Computed values

With r2SCAN+U, we obtain for tetragonal Mn2Sr3O6 (space group I4/mmm, No. 139) a Mn 3d orbital occupancy per atom of 5.0, a Mn 3d-band center vs. VBM (occupied states) of -3.85 eV, an O 2p orbital occupancy per atom of 5.2 and an O 2p-band center vs. VBM (occupied states) of -2.73 eV.

Calculations on orthorhombic AuZrGe (space group Pnma, No. 62) with DFT (r2SCAN) yield a ρ × λ (worst axis) of 29.8 ×10⁻¹⁶ Ω m².

Calculations on tetragonal BiPt6Mg (space group P4/mmm, No. 123) with DFT (r2SCAN) yield an ε_2 at 0.5 eV excluding the intraband (Drude) term of 27, an ε_2 at 0.75 eV excluding the intraband (Drude) term of 29, an ε_2 at 1 eV excluding the intraband (Drude) term of 36, an ε_2 at 1.25 eV excluding the intraband (Drude) term of 45, an ε_2 at 1.5 eV excluding the intraband (Drude) term of 39 and an ε_2 at 2 eV excluding the intraband (Drude) term of 33.

With DFT (r2SCAN), we obtain for monoclinic Cu2Pd8Rh (space group C2/m, No. 12) a net magnetic moment μ of 0.3 μB per atom.

Calculations on tetragonal Mg4La5Ca (space group P4/mmm, No. 123) with DFT (r2SCAN) yield a ΔH_f of -0.1 eV per atom.

With DFT (r2SCAN), we obtain for cubic ZnBa2SbO6 (space group Fm-3m, No. 225) a volume per atom of 14 Å^3/atom.

Calculations on orthorhombic GaNi5La12 (space group Immm, No. 71) with DFT (r2SCAN) yield a gallium electric field gradient (V_zz) of 1.67 ×10²¹ V/m², a η of the EFG at Ga of 0.86, a Ga NQCC (absolute value) of 6.91 MHz and a highest nuclear quadrupole resonance frequency of gallium of 3.86 MHz.

Calculations on TaVMo2B4 (space group Amm2) with DFT (r2SCAN) yield a ρ × λ (worst axis) of 11.1 ×10⁻¹⁶ Ω m².

With DFT (r2SCAN), we obtain for tetragonal ZnSrBa (space group P4/mmm, No. 123) a d_NN(Sr–Zn) of 3.41 Å and a d_NN(Ba–Zn) of 3.46 Å.

Calculations on Hf2WZn (space group P4/mmm) with DFT (r2SCAN) yield a hafnium electric field gradient (V_zz) of 5.52 ×10²¹ V/m², a η of the EFG at Hf of 0.00, a Hf NQCC (absolute value) of 450 MHz, a highest nuclear quadrupole resonance frequency of hafnium of 96.4 MHz, a tungsten electric field gradient (V_zz) of 24.5 ×10²¹ V/m² and a η of the EFG at W of 0.00.

Calculations on Ba5Sb2P (space group C2/c) with r2SCAN+rVV10 yield a C44 of 17.1 GPa, a C55 of 16.4 GPa, a C66 of 12.5 GPa, a C15 of 2.5 GPa, a C25 of -5.3 GPa and a C35 of 3.6 GPa.

Calculations on orthorhombic Al3V13 (space group Amm2, No. 38) with DFT (r2SCAN) yield a ρ × λ (worst axis) of 19.9 ×10⁻¹⁶ Ω m² and a current spin polarisation P of 11 %.

With DFT (r2SCAN), we obtain for monoclinic ZnIrHf2 (space group P21/m, No. 11) a Hf 5d orbital occupancy per atom of 3.2, a centre of gravity of the occupied Hf 5d states with respect to the Fermi energy of -2.50 eV, an Ir 5d orbital occupancy per atom of 7.9, a centre of gravity of the occupied Ir 5d states with respect to the Fermi energy of -3.38 eV, a Zn 3d orbital occupancy per atom of 9.9 and a centre of gravity of the occupied Zn 3d states with respect to the Fermi energy of -7.48 eV.

With hybrid DFT (HSE06), we obtain for MgCoCl4 (space group P2/m) a calculated smallest direct gap of 4.39 eV.

With DFT (r2SCAN), we obtain for MgMoB4 (space group Immm) a ΔH_f of -0.4 eV per atom.

Calculations on monoclinic NpRb2I4Cl2 (space group C2/m, No. 12) with r2SCAN+U yield a calculated smallest direct gap of 1.51 eV and a calculated energy gap including spin-orbit interaction of 1.39 eV.

Calculations on orthorhombic Al8Au5La2Si2 (space group Cmmm, No. 65) with DFT (r2SCAN) yield a volume per atom of 20 Å^3/atom.

With DFT (r2SCAN), we obtain for tetragonal RuMoV2 (space group P4/mmm, No. 123) a volume-specific absorption cross-section σ_abs/V of a small sphere in H₂O (400–700 nm) of 8.2 μm²/μm³ and a volume-specific absorption cross-section σ_abs/V of a small sphere in H₂O (700–1350 nm) of 3.1 μm²/μm³.

Calculations on monoclinic CuBiCsCl6 (space group C2, No. 5) with r2SCAN+rVV10 yield a volume per atom of 33 Å^3/atom.

With hybrid DFT (HSE06), we obtain for orthorhombic CrGaZnO4 (space group Imma, No. 74) a calculated smallest direct gap of 4.44 eV.

Calculations on orthorhombic GeSbSe (space group Pnna, No. 52) with r2SCAN+rVV10 shifted to the HSE06 gap yield a calculated offset of the absorption onset above the band gap of 0.06 eV, an energy at which direct absorption first reaches 10 per micrometre of 2.08 eV, an optical absorption coefficient for vertical transitions at a wavelength of 589 nm of 13 per μm and a theoretical maximum power conversion efficiency of a 0.5 μm thick solar cell from direct absorption of 26.3 %.

Calculations on quadruple perovskite PrCu3Mn4O12 (space group Im-3) with r2SCAN+U yield a bulk elastic modulus of 214 GPa.

With r2SCAN+U+rVV10, we obtain for trigonal CoNiRbCl6 (space group P312, No. 149) a d_NN(Co–Cl) of 2.27 Å, a d_NN(Ni–Cl) of 2.39 Å and a d_NN(Rb–Cl) of 3.22 Å.

With DFT (r2SCAN), we obtain for Ca4NiGa3 (space group Pmm2) an orbital-resolved DOS at E_F for Ca 3d (eV⁻¹ per Ca atom) of 0.34, an orbital-resolved DOS at E_F for Ni 3d (eV⁻¹ per Ni atom) of 0.47, an orbital-resolved DOS at E_F for Ga 4s (eV⁻¹ per Ga atom) of 0.028 and an orbital-resolved DOS at E_F for Ga 4p (eV⁻¹ per Ga atom) of 0.67.

With r2SCAN+rVV10 shifted to the HSE06 gap, we obtain for cubic BeZn3Te4 (space group P-43m, No. 215) an energy at which direct absorption first reaches 10 per micrometre of 3.58 eV, an optical absorption coefficient for vertical transitions at a wavelength of 589 nm of 0.00 per μm and a theoretical maximum power conversion efficiency of a 0.5 μm thick solar cell from direct absorption of 6.0 %.

Calculations on monoclinic CoZrScSi2 (space group C2/m, No. 12) with DFT (r2SCAN) yield a C44 of 105 GPa, a C55 of 94.5 GPa, a C66 of 105 GPa, a C15 of 0.3 GPa, a C25 of 7.2 GPa and a C35 of 11.1 GPa.

With r2SCAN+rVV10 shifted to the HSE06 gap, we obtain for KLi2AcAs2 (space group P-3m1) a calculated offset of the absorption onset above the band gap of 0.39 eV, an energy at which direct absorption first reaches 10 per micrometre of 2.17 eV, an optical absorption coefficient for vertical transitions at a wavelength of 589 nm of 5.5 per μm and a theoretical maximum power conversion efficiency of a 0.5 μm thick solar cell from direct absorption of 18.1 %.

With r2SCAN+rVV10, we obtain for cubic Sn4Cs3Cl12 (space group Im-3m, No. 229) a real dielectric function ε_1(633 nm) of 3.6 and an imaginary part of the dielectric function at 633 nm of 0.07.

With r2SCAN+U, we obtain for orthorhombic Rb2Fe2O9As2 (space group Pnma, No. 62) an As 4p orbital occupancy per atom of 1.2, an As 4p-band center vs. VBM (occupied states) of -5.10 eV, an O 2p orbital occupancy per atom of 5.1 and an O 2p-band center vs. VBM (occupied states) of -2.91 eV.

With DFT (r2SCAN), we obtain for orthorhombic NiMg14Y (space group Amm2, No. 38) a volume per atom of 22 Å^3/atom.

With DFT (r2SCAN), we obtain for monoclinic CoGd2Si2 (space group C2/m, No. 12) an elastic shear modulus of 60.9 GPa, a Young's modulus E of 148 GPa, a Poisson's ratio σ of 0.22, a density of 7.38 g/cm^3, a B of 87.1 GPa and an elastic anisotropy index Aᵁ of 0.43.

Calculations on hexagonal In3RhNi2Y3 (space group P-62m, No. 189) with DFT (r2SCAN) yield an yttrium electric field gradient (V_zz) of 0.21 ×10²¹ V/m², a η of the EFG at Y of 0.92, a nickel electric field gradient (V_zz) of 6.35 ×10²¹ V/m², a η of the EFG at Ni of 0.00, a Ni NQCC (absolute value) of 24.9 MHz and a highest nuclear quadrupole resonance frequency of nickel of 12.4 MHz.